Calculated properties

HSE06 on r2SCAN geometries gives interstitial He at the (110) antiphase boundary in SiC (space group F-43m) (after in-plane rigid-body translation from the ideal configuration, in the 0 charge state) (remark: not checked against measurements) a segregation energy for the most stable site in the planar fault, with negative values meaning binding of -0.322 eV.
PBEsol on rescaled r2SCAN geometries (VASP) predicts that Te on Ge's site at the intrinsic stacking fault on (111) in Ge (space group Fd-3m) (charge 0) (remark: not checked against measurements; the reference site may not be converged; the charge may not stay on the guest; a lower structure may be missing) has an E_seg at the site nearest the fault plane, negative for binding of -0.314 eV.
RPBE on r2SCAN geometries predicts that Cu-site S at the energy barrier top for 1/2[1-10] shear on (110) in Cu (space group Fm-3m) (remark: not checked against measurements) has an E_seg at the site nearest the fault plane, negative for binding of -0.702 eV.
HSE06 on r2SCAN geometries predicts that S replacing N at the I2 fault, (0001) plane, in AlN (space group P6₃mc) (defect charge of +1) (remark: not checked against measurements) has a dopant segregation energy at the site closest to the fault plane, taken from the side of the polar fault with the lower dopant energy, negative values meaning segregation is favored of -0.015 eV and a dopant segregation energy at the most favorable site near the fault, taken from the side of the polar fault with the lower dopant energy, negative values meaning segregation is favored of -0.030 eV.
RPBE on r2SCAN geometries gives O_i at the I1 fault lying in the (0001) plane in Ru (space group P6₃/mmc) (remark: not checked against measurements) a segregation energy for the most stable site in the planar fault, with negative values meaning binding of -0.759 eV.
PBEsol on r2SCAN geometries predicts that Nb-site Mo at the energy barrier top for 1/2[1-11] shear on (110) in Nb (space group Im-3m) (remark: not checked against measurements) has an E_seg at the site nearest the fault plane, negative for binding of 0.208 eV and a minimum segregation energy among sites near the fault, negative if attractive of -0.003 eV.
r2SCAN+rVV10 on rescaled rev-vdW-DF2 geometries predicts that Pt replacing one Ni atom in the topmost atomic layer of the Ni-terminated (100) surface of δ-Ni₂Si (indexed with b < a < c) (remark: the same calculation in rev-vdW-DF2 missed its lab check on pure metals; run without spin, though it may be magnetic) has an energy change on moving the impurity to this site from an equivalent site 4.4 Å below the surface of -0.43 eV.
rev-vdW-DF2 gives Mo in place of one Si atom 2.7 Å below the Si-terminated IrSi(011) surface (axes b < a < c) (remark: this method missed its lab check on pure metals; a whole plane shifted sideways, so it may depend on the slab's size; reference state: a whole plane shifted sideways, so it may depend on the slab's size) an energy change on moving the impurity to this site from an equivalent site 4.5 Å below the surface of -0.12 eV.
PBEsol on r2SCAN geometries gives W-site Ti at the energy barrier top for 1/2[11-1] shear on (112) in W (space group Im-3m) (remark: not checked against measurements) an E_seg at the site nearest the fault plane, negative for binding of 0.122 eV.
BEEF-vdW on rescaled rev-vdW-DF2 geometries predicts that Sb in place of one Co atom 0.9 Å below the Co/Si-terminated CoSi(100) surface (Sb relaxes off the site) (remark: the same calculation in rev-vdW-DF2 missed its lab check on pure metals; reference state: metastable, as a structure with a displaced host atom lies over 1 eV lower) has an energy change on moving the impurity to this site from an equivalent site 4.3 Å below the surface of -5.29 eV.
r2SCAN+rVV10 on rescaled rev-vdW-DF2 geometries predicts that substitutional C on one Si site 3.0 Å below the Si-terminated NiSi₂(111) surface (structural relaxation displaces carbon from the site) (remark: the same calculation in rev-vdW-DF2 missed its lab check on pure metals; a whole plane shifted sideways, so it may depend on the slab's size; reference state: a whole plane shifted sideways, so it may depend on the slab's size) has an energy change on moving the impurity to this site from an equivalent site 4.6 Å below the surface of -0.04 eV.
RPBE on r2SCAN geometries predicts that Ir_Rh at the ISF on the (111) plane in Rh (space group Fm-3m) (remark: not checked against measurements) has an E_seg at the site nearest the fault plane, negative for binding of 0.016 eV and a minimum segregation energy among sites near the fault, negative if attractive of -0.001 eV.
BEEF-vdW on rescaled rev-vdW-DF2 geometries gives substitutional Mn at a lattice site 0.7 Å below the stepped Mo(321) surface (remark: the same calculation in rev-vdW-DF2 missed its lab check on pure metals; reference state: its moment differs between functionals, so its structure may too) an energy change on moving the impurity to this site from an equivalent site 4.0 Å below the surface of -0.46 eV.